Calculated properties

1. Ti2Ni9Zn [P4/mmm, #123], neutral antisite Ni on the Ti sublattice, 48-atom supercell, referenced to the pure elements: PET-OMat-S (machine-learned potential) ΔEf 2.5 eV
2. Cu2In2TeS3 [C2, #5]: HSE ρ 5.138 g/cm³, average nearest-neighbor distance ⟨dNN⟩ 2.411 Å, length of lattice vector a 12.84 Å, b-axis lattice constant 5.723 Å, unit-cell parameter c 5.707 Å, cell angle beta (conventional cell) 116.5 deg